compound	space group	functional	formation energy [eV per atom]
ordered Cd₀.₈Zn₀.₂Te	I4̄	r²SCAN+rVV10	-0.5
ZrTi3As4	P3m1	r2SCAN	-1.1